Calculated properties

| Formula | Space group | Case | Method | Result |
|---|---|---|---|---|
| Ca2ZnF6 | P-3m1 | - | PET-MAD-S 1.6 (machine-learned potential) | enthalpy of formation -3.58 eV per atom |
| MnBeZn₂O₄ | I4̄2m | in the unit cell of MgBeZn₂O₄ | WC | largest atomic spin magnetic moment 3.829 Bohr magnetons |